Computed values

transition-state theory on rev-vdW-DF2//r²SCAN+rVV10 (no better than guessing on published processes) gives the initial uptake of RuO4 with no inhibitor on bare Ru(0001) versus 4H-SiC(0001), with one OH on each top Si atom (precursor pressure of 10 Pa) (remark: this method missed its lab check on sticking probabilities; first steps on ideal surfaces, not a film's selectivity; the limits are for a further step that takes 1 s or no time; this approach missed its lab check on selectivity; uptake on Ru(0001) may be too high; uptake on hydroxylated SiC is rough) a lower limit of the base-10 logarithm of the rate of uptake on Ru(0001) relative to that on hydroxylated SiC at 150 °C of 16.6, a lower limit of the base-10 logarithm of the rate of uptake on Ru(0001) relative to that on hydroxylated SiC at 250 °C of 14.2, a lower limit of the base-10 logarithm of the rate of uptake on Ru(0001) relative to that on hydroxylated SiC at 350 °C of 12.4, an upper-bound log₁₀ uptake-rate ratio, Ru(0001)/hydroxylated SiC, at 150 °C of 27.8, an upper-bound log₁₀ uptake-rate ratio, Ru(0001)/hydroxylated SiC, at 250 °C of 25.7 and an upper-bound log₁₀ uptake-rate ratio, Ru(0001)/hydroxylated SiC, at 350 °C of 24.2.

r²SCAN + Boltzmann transport with a constant mean free path predicts that SrCuP [P63/mmc] (r2SCAN-optimized geometry) (remark: this method missed its lab check; its Fermi surface is small, so slight doping could change this greatly; it has a gap, or nearly one, in some functional, so may be no metal; the mean Hall coefficient's sign depends on the scattering that is assumed; the bands' parts of the mean Hall coefficient nearly cancel, so unequal scattering could change even its sign; so anisotropic that a polycrystal's value can lie far from the mean) has a low-field ordinary Hall constant at 295 K for a field applied along the a direction (positive if hole-like) of -70.7 ×10⁻¹⁰ m³/C, a R_H (ordinary, B → 0, B ∥ c, T = 295 K, negative if electron-like) of 114 ×10⁻¹⁰ m³/C and a directional mean of the ordinary Hall coefficient for ω_cτ ≪ 1 at 295 K (R_H < 0 for electrons) of -9.31 ×10⁻¹⁰ m³/C.

r²SCAN gives a vacancy of Ga next to interstitial H in InGaZnO4 [P2/m] (Ga and Zn ordered in rows, charge -2, Cs symmetry, local vibrational mode: the highest of 3, mainly a stretch of O-H) a change in harmonic wavenumber upon deuteration at the defect's H site of -928.2 cm-1, a harmonic frequency ratio r = ω(H)/ω(D) for deuterium substitution of the defect's hydrogen of 1.373 and a Δω_harm (¹⁶O → ¹⁸O at an O site 0.98 Å from the defect H) of -11.4 cm-1.

LDA on r²SCAN+rVV10 geometries predicts that an interstitial proton attached to O at the 180° domain wall lying in the (010) plane of the polar o-phase (Pca2₁) of HfO2 (defect of charge +1 at the 3-coordinated O site (0.25, 0.75, 0.25) in paraelectric parent coordinates, one per 53 Å² of Pbca-like wall, tetragonal pattern inverted, polar layers unshifted, oxygen traversing the cation plane as the wall advances) (remark: not checked against measurements) has an intrinsic domain-wall motion barrier (no defect) for the same wall area of 0.840 eV.

binary-encounter-Bethe (BEB) theory on Hartree-Fock orbitals with an ωB97M-V threshold predicts that gaseous SnO(OH)2 (name: dihydroxooxotin) (remark: not checked against measurements) has an electron-impact ionisation rate coefficient for Maxwellian electrons at kT = 2 eV of 1.3e-16 m³/s, an electron-impact ionisation rate coefficient for Maxwellian electrons at kT = 3 eV of 1.2e-15 m³/s, an electron-impact ionisation rate coefficient for Maxwellian electrons at kT = 5 eV of 8.6e-15 m³/s and an electron-impact ionisation rate coefficient for Maxwellian electrons at kT = 10 eV of 4.9e-14 m³/s.

r²SCAN with spin–orbit coupling + Boltzmann transport with a constant mean free path predicts that α-BaAl2Ge2 (crystal structure from r2SCAN, cell edges b, a, c in order of increasing length) (remark: the same calculation in r2SCAN missed its lab check; its Fermi surface is small, so slight doping could change this greatly; the mean Hall coefficient's sign depends on the scattering that is assumed; so anisotropic that a polycrystal's value can lie far from the mean) has a low-field ordinary Hall constant at 295 K for a field applied along the a direction (positive if hole-like) of 167 ×10⁻¹⁰ m³/C, an ordinary R_H (B ∥ b, B → 0, 295 K) of 58.4 ×10⁻¹⁰ m³/C, a R_H (ordinary, B → 0, B ∥ c, T = 295 K, negative if electron-like) of -114 ×10⁻¹⁰ m³/C and a directional mean of the ordinary Hall coefficient for ω_cτ ≪ 1 at 295 K (R_H < 0 for electrons) of 37.0 ×10⁻¹⁰ m³/C.

r²SCAN gives Ag at the Cu(111)/Ti(0001) coincidence interface (0.66 nm² of interface per solute atom, supercell with 4:3 surface cells, rotation angle 30°, in-plane strains in Ti of -0.6% and -0.6%) (remark: not checked against measurements; an idealized interface, with no sites tried inside the Ti; the conductor would break within itself first) a ΔE_seg at the Ti fracture surface, referenced to the substitutional solute in bulk Cu (< 0 favors segregation) of -0.55 eV.

LC-ωPBE-D3(BJ)/SMD//B3LYP-D4 predicts that the aqueous cleavage of the Si-N bond of Si(NH2)3-NHSiF3 (a cluster model of silicon nitride) by water (helped by H3PO4) (3 further explicit waters, etchant at 1 mol/L, an alternative to the lowest path found, associative path) (remark: this method missed its lab check; ωB97M-V's Si-N barriers are far below those from measured etch rates) has an effective activation Gibbs energy at 25 °C (maximum rise above the lowest preceding minimum, reactants included) of 121.7 kJ mol⁻¹.

PBEsol predicts that Lu5Sn3 [P63/mcm] (r2SCAN-optimized geometry) has an average Fermi velocity of 3.02 ×10⁵ m/s.

r²SCAN predicts that a Zn atom (bonded to 4 O; 3.08 Å from the defect) at an O vacancy holding one H (charge +1; as H on metal; the missing O was bonded to 1 In and 2 Ga; nearest metals In at 1.9 Å, Ga at 2.4 Å, Ga at 2.7 Å, Zn at 3.2 Å and Zn at 3.3 Å) in amorphous InGaZnO_x (In/Ga/Zn molar ratio 2/1/1) (remark: not checked against measurements; a learned potential made the glass; without the cell's charged background, about 0.2 eV higher per unit of positive charge; with the core hole its sign may differ) has an initial-state Zn 1s core-level shift (CLS) from the mean Zn binding energy in the defect-free film of -0.33 eV and an initial-state zinc 1s core-electron binding energy minus that of the same atom without the defect of -0.10 eV.

transition-state theory on r²SCAN+rVV10 (no better than guessing on published processes) predicts that the initial uptake of Mo(CO)6 with no inhibitor on bare Mo(110) versus dried amorphous SiO2, with strained, exposed Si and 1.4 free OH per nm² (precursor pressure of 10 Pa) (remark: this method missed its lab check on sticking probabilities; first steps on ideal surfaces, not a film's selectivity; one patch of a glass that a learned potential made; the slab has a lower form; this approach missed its lab check on selectivity; uptake on Mo(110) may be too high) has a log10 of the uptake rate on Mo(110) over that on dried SiO2 (150 °C) of 12.7, a log10 of the uptake rate on Mo(110) over that on dried SiO2 (250 °C) of 11.0 and a log10 of the uptake rate on Mo(110) over that on dried SiO2 (350 °C) of 9.8.

LC-ωPBE-D3(BJ)/SMD//B3LYP-D4 gives Ge cluster model GeF3-GeH3 undergoing Ge-Ge oxidation by peroxyacetic acid in water (explicit solvation by 3 extra waters, 1 molar etchant, oxidation in more than one elementary step) (remark: this method missed its lab check) a Gibbs free energy of the product complex relative to the separated reactants at 25 °C of -377.2 kJ mol⁻¹.

HSE06 predicts that a phosphorus–gallium divacancy (V_P–V_Ga) in 3C-gallium phosphide (charge +1, spin 1/2, about Cs symmetry, nucleus: Ga with 4 P at 2.34 to 2.41 Å, 5.77 Å from the atom with the most spin, mean of 2 alike) has an integrated spin magnetization in the atom's Voronoi volume of 0.015 electrons, a local s-channel spin population (PAW-sphere projection) of 0.003 electrons, a net p-electron spin within the atom's projector augmented-wave sphere of 0.011 electrons and an atomic d spin population ρ_d (PAW sphere) of 0.002 electrons.

r²SCAN+rVV10 gives the reaction SiMe3(NMe2) → SiMe3* + NMe2* (opening one of the surface's Si-O bonds; SiMe3(NMe2) = (dimethylamino)trimethylsilane) on α-cristobalite SiO2(101) slab terminated with chlorine at 4.9 atoms/nm² (lateral cell area: 1.63 nm²) (remark: this method missed its lab check on barriers) an energy barrier with respect to the adsorbed state of 2.75 eV and an apparent barrier (transition state vs. separated reactants) of 2.35 eV.

r²SCAN+rVV10 gives the band of the bend of SiH bonded to three Si (2 modes per cell) at the reacting site after the step Si2H6(g) → Si2H5* + H* (at two bonded surface atoms (bare Si and bare Si)) on otherwise H-terminated Si(110) (lateral cell size 1.3 nm²) (remark: not checked against measurements; this method's intensities are noisy on Si and Ge, and weak ones by twofold or more; the product may have lower forms) an IR band intensity per simulation cell (electric field along the surface normal) of 2.0 km/mol.

r²SCAN predicts that the complex formed by the H interstitial and the H interstitial (H_i–H_i) in rocksalt magnesium oxide (q = 0, C3v) (remark: the structure may be metastable in r2SCAN; the structure changed as it relaxed) has a d(H–H) at the defect (78-site cell, 1 k-point) of 0.793 angstrom and a net spin magnetic moment of 0 μ_B.

r²SCAN+rVV10 predicts that the reaction O-GaMe2* + H2O → O-GaMe(OH)* + CH4 (co-reactant's ligand exchange; following O-H* + GaMe3 → O-GaMe2* + CH4; the grafted Ga is bonded to one O and one OH of the surface) on hydroxylated rutile SnO2(110) with 4.7 terminal OH and 4.7 μ-OH per nm² (1.29 nm² slab cell) (remark: not checked against measurements; sensitive to the slab's thickness) has an adsorption energy before reaction, E(adsorbed) − E(separated) of -0.82 eV, an E(separated products) − E(separated reactants) of -1.37 eV, a product-complex energy relative to the separated reactants (products adsorbed, not yet desorbed) of -1.55 eV and a desorption energy of the volatile product of 0.18 eV.

HSE06 on r²SCAN geometries predicts that an O atom (bonded to 2 In and 1 Zn; 2.83 Å from the defect) at interstitial H (charge -1; as H on metal; nearest metals In at 1.8 Å, In at 2.1 Å, Ga at 2.9 Å, In at 3.0 Å and Ga at 3.4 Å) in amorphous InGaZnO_x (In/Ga/Zn molar ratio 2/3/1) (remark: such values missed their lab check; a learned potential made the glass; usually not the lowest form at this charge) has a ¹⁷O quadrupole coupling constant (C_Q) of 5.42 MHz.

PBEsol on r²SCAN geometries gives Mn on W's site in WC [P-6m2] (remark: not checked against measurements) a defect formation energy of dissolved Mn, chemical potentials fixed by bulk Mn and bulk W of 1.09 eV.

r²SCAN+rVV10 gives polar orthorhombic (space group No. 29) ZrO2 co-substituted with Y (6.25% of cation sites) and Ce (3.12% of cation sites) plus compensating O-site vacancies (1.56% of O sites) (fully relaxed, one Zr29Y2CeO63 special quasirandom structure (SQS), single-domain, x_1 along the long axis and x_3 along P, with P referenced to fluorite) (remark: not checked against measurements) an e33 piezoelectric coefficient of -1.47 C m⁻², an e31 piezoelectric coefficient of -1.16 C m⁻², an e32 piezoelectric coefficient of -1.78 C m⁻², an e15 piezoelectric coefficient of -0.13 C m⁻² and an e24 piezoelectric coefficient of 0.72 C m⁻².

DD-PBE0 predicts that interstitial O2 in amorphous In-Zn-O (In:Zn = 1:1) (at the edge of a void, where it stays an S = 1 O2 molecule at net charge 0, neither O attached to a metal atom) (remark: a learned potential made the glass; not checked against measurements, and a related check on crystals missed; one site in one model) has a (0/2-) defect level below the bottom of the conduction band of 0.36 eV, a (0/1-) defect level below the bottom of the conduction band of 0.25 eV and a (1-/2-) defect level below the bottom of the conduction band of 0.47 eV.

r²SCAN+rVV10 gives the reaction Al-O + H2O → Al-OH + H-O of one molecule with one Al-O bond in Zr2Al2O7 (amorphous) (at a 1.82 Å scissile bond chosen as representative, where the attacked aluminum has 5 O ligands and the leaving oxygen binds 1 Al and 2 Zr at 108° and 136° to the bond) (remark: a learned potential made the glass; other bonds change too) a zero-point correction ΔE_ZPE for the intact molecule adjacent to the bond before reaction (vs. isolated molecule and pristine glass) of 0.10 eV.

HSE06-D3(BJ)//r²SCAN+rVV10 predicts that the etch step (*Ge)2(*GeH)GeH + N2O(g) → (*Ge)(*GeH)GeH-O-*Ge + N2(g) (N2O inserting O into the Ge-Ge back bond) on Ge(100)-(2×1) passivated with one H per dimer atom (two per dimer) (lateral cell area of 1.28 nm²) (remark: not checked against measurements) has an E_ads of the reactant prior to reaction (more negative = stronger binding) of -0.20 eV.

r²SCAN predicts that an O dangling bond (backed by one Si) near the interface of SiO2 on Si(001) (model 2) (3.4 Å into the amorphous SiO2 from interface 2, total charge 0, reaction: O-H + H′2 → O-H′ + HH′) (remark: one path at one site in one model; the same calculation in HSE06 missed its lab check) has an E_a (forward) of 2.55 eV, a reverse barrier of 2.58 eV and an energy of the final state relative to the initial state of -0.03 eV.